First-principles data

At the rMS-RPBEl level, YCoF6 (R-3) shows a calculated E_g of 0.00 eV.
According to HSE06, Mo6Al7 (R-3m) (uniaxial ε_[0001] = +2%, ε_⊥ = 0) has a calculated E_g of 0.00 eV.